Computed values

Formula, Symmetry, Case, Method, Total spin-up minus spin-down population of the As atoms [electrons], Total spin-up minus spin-down population of the Ga atoms [electrons], Total spin-up minus spin-down population of the Si atoms [electrons], Total spin-up minus spin-down population of the Zn atoms [electrons]
zinc-blende GaAs, F-43m, "Si on As's site next to Zn on Ga's site, charge -1, spin 1/2, about C3v symmetry", r2SCAN on HSE06 geometries, 0.40, 0.12, 0.34, 0.13